DFT results

Task: estimate the r2SCAN+rVV10 result for Ba6Se3SCl2 (C2/m).
Answer: N(E_F) 0.33 per eV per atom

Task: estimate the DFT-r2SCAN result for SrPt3P (P4mm).
Answer: N(E_F) 0.63 per eV per atom

Task: estimate the DFT-r2SCAN result for InGa12Al6 (R-3m).
Answer: N(E_F) 0.34 per eV per atom

Task: estimate the DFT-r2SCAN result for NiRhZn6 (Fmmm).
Answer: N(E_F) 0.34 per eV per atom